First-principles data

Ac3Mg3Ni2Zn (P-62m), (11-20) slab, no spin | DFT (r2SCAN) | γ_surf 0.84 J m⁻²
Cu3Au-type Pt3Sn, (1 1 0) slab | DFT (r2SCAN) | γ_surf 1.61 J m⁻²
RbTa3SnSb4 (P6/mmm), (0001) slab | r2SCAN+rVV10 | γ_surf 0.22 J m⁻²
L12 PtAu3 (Pm-3m), (1 0 0) slab | r2SCAN+rVV10 | γ_surf 1.68 J m⁻²
Rb3B2C6 (R-3m), (0001) slab, another cut | r2SCAN+rVV10 | γ_surf 0.15 J m⁻²
AuAcO2 (R-3m), (01-12) slab | r2SCAN+rVV10 | γ_surf 0.69 J m⁻²
Ba2PtTiO6 (Fm-3m), (110) surface | DFT (r2SCAN) (remark: may be polar) | γ_surf 2.18 J m⁻²
CuCdI3 (P-31m), (0001) surface | r2SCAN+rVV10 | γ_surf 0.11 J m⁻²
HfCd (P4/nmm), (0 0 1) slab | DFT (r2SCAN) | γ_surf 1.04 J m⁻²
antiperovskite Lu3InN (Pm-3m), (1 1 0) slab | r2SCAN+rVV10 | γ_surf 1.80 J m⁻²
CsBe2AlS4 (Ima2), (2 1 1) slab | r2SCAN+rVV10 | γ_surf 0.39 J m⁻²
Ca4Y6Pt7Si3 (Amm2), (0 0 1) slab | r2SCAN+rVV10 | γ_surf 0.82 J m⁻²
TmPtP (P-6m2), (11-22) slab | DFT (r2SCAN) | γ_surf 1.30 J m⁻²
YGeCl5 (C2/m), (1 0 -1) slab | r2SCAN+D4 | γ_surf 0.14 J m⁻²
Pt3In3Ga4 (Im-3m), (1 1 0) slab, another cut | r2SCAN+rVV10 | γ_surf 1.19 J m⁻²
CsTh3As4 (R-3m), (0001) slab | DFT-PBE | γ_surf 0.32 J m⁻²
CaNi2Ge2 (I4/mmm), (101) surface, no spin | DFT (r2SCAN) | γ_surf 1.33 J m⁻²
α-Po, (11-23) slab | r2SCAN+rVV10 | γ_surf 0.38 J m⁻²
HfTa (Pm-3m), (1 1 0) slab | DFT-PBE | γ_surf 1.77 J m⁻²
NbPtAu (P4mm), (001) surface | DFT (r2SCAN) | γ_surf 1.13 J m⁻²
BaAu (Fm-3m), (210) surface | DFT-PBE | γ_surf 0.42 J m⁻²
AlSbO4 (I4_1md), (2 1 1) slab | r2SCAN+rVV10 (remark: may be polar) | γ_surf 2.08 J m⁻²
AcRh3B2 (P6/mmm), (11-21) slab | DFT (r2SCAN) | γ_surf 1.38 J m⁻²
Hf3Rh4HgCd (I4mm), (0 0 1) slab | r2SCAN+rVV10 | γ_surf 0.93 J m⁻²